4H-SiC (P63mc), Cl on C's site next to Sc on Si's site, in its lowest form at each charge / HSE06 (remark: not checked against measurements) / formation energy change ΔE_form at the VBM for defect charge +2 and a -1.5% hydrostatic change in cell volume 402 meV / formation energy change ΔE_form at the VBM for defect charge +2 and a +1.5% hydrostatic change in cell volume -395 meV / strain-induced shift in formation energy under -2% in-plane biaxial strain on (001), q = +2, EF = E_VBM 1470 meV / strain-induced shift in formation energy under +2% in-plane biaxial strain on (001), q = +2, EF = E_VBM -1092 meV / change in defect formation energy at -1% strain under uniaxial stress along [100] for charge state +2, most favorable orientation, Fermi level at the VBM 385 meV / change in defect formation energy at +1% strain under uniaxial stress along [100] for charge state +2, most favorable orientation, Fermi level at the VBM -189 meV
ordered Hf0.5Zr0.5O2 (Pc, #7), C substituting for O adjacent to W substituting for Hf, ordered alloy, lowest-energy configuration for each charge state / HSE06 (remark: the supercell may bias an open shell's anisotropy; not checked against measurements) / formation energy change ΔE_form at the VBM for defect charge -1 and a -1.5% hydrostatic change in cell volume 77 meV / formation energy change ΔE_form at the VBM for defect charge -1 and a +1.5% hydrostatic change in cell volume -76 meV / strain-induced shift in formation energy under -2% in-plane biaxial strain on (001), q = -1, EF = E_VBM 118 meV / strain-induced shift in formation energy under +2% in-plane biaxial strain on (001), q = -1, EF = E_VBM -141 meV / change in defect formation energy at -1% strain under uniaxial stress along [100], charge state -1, Fermi level at the VBM 4 meV / change in defect formation energy at +1% strain under uniaxial stress along [100], charge state -1, Fermi level at the VBM -12 meV
wurtzite aluminum nitride, B substituting for Al adjacent to Hf substituting for Al, lowest-energy structure taken separately for each charge / HSE06 (remark: the spin is unsure; not checked against measurements) / formation energy change ΔE_form at the VBM for defect charge -1 and a -1.5% hydrostatic change in cell volume 105 meV / formation energy change ΔE_form at the VBM for defect charge -1 and a +1.5% hydrostatic change in cell volume -109 meV / strain-induced shift in formation energy under -2% in-plane biaxial strain on (001), q = -1, EF = E_VBM 474 meV / strain-induced shift in formation energy under +2% in-plane biaxial strain on (001), q = -1, EF = E_VBM -568 meV / change in defect formation energy at -1% strain under uniaxial stress along [100] for charge state -1, most favorable orientation, Fermi level at the VBM 32 meV / change in defect formation energy at +1% strain under uniaxial stress along [100] for charge state -1, most favorable orientation, Fermi level at the VBM -148 meV